Computed values

HSE06 run on delafossite CuLaO₂, Fe_Cu, site fraction 1/8 finished: net spin moment of the cell = 3 μB, largest spin moment on one atom = 3.033 μB
PBEsol run on rock-salt MgO, Se_Mg, site fraction 1/27 finished: net spin moment of the cell = 2 μB, largest spin moment on one atom = 0.651 μB
LDA run on Cs2CO3 (P21/c), neutral Cs vacancy (12-fold site), 24-atom cell (remark: doubtful) finished: net spin moment of the cell = 1 μB
r2SCAN+D3(BJ) run on BrCl (Cmcm), neutral Br vacancy, 32-atom cell (remark: doubtful: the moment doesn't fit the electron count, so bands are partly filled on this k-mesh) finished: net spin moment of the cell = 0.844 μB, largest spin moment on one atom = 0.089 μB